First-principles data

When monoclinic Be2Sn2As3P (C2) is calculated with derived from a search for surface states (r2SCAN+rVV10) (remark: may differ on a face or cut of like energy), the semi-local surface gap normalised to the bulk value, Eg,surf/Eg,bulk is 52 %.

When tetragonal Nb4CrSi3 (I4/mcm) is calculated with r2SCAN, the cell volume per atom is 15.3 Å3/atom.